DFT results

r²SCAN+rVV10 run on bare Ir(111), O atom (bonded to 3 Ir of the surface) of the adsorbed product of the step MoO2Cl2 → MoOCl2* + O*, coverage 0.98 per nm² (remark: the product may have lower forms) finished: shortest bond length O-Ir (to the surface) = 2.03 Å, longest bond length O-Ir (to the surface) = 2.04 Å, height above the adsorbate-free surface's top heavy atom = 1.3 Å